Computed values

Crystal, Symmetry, Case, Functional, Net spin on all the Ag atoms [electrons], Net spin on all the N atoms [electrons], Net spin on all the O atoms [electrons], Net spin on all the Zn atoms [electrons]
wurtzite zinc oxide, "P63mc, no. 186", "silver–nitrogen complex (AgZn–NO), charge q = +2, electron spin 1, symmetry ≈ Cs", HSE, 0.14, 1.13, 0.62, 0.11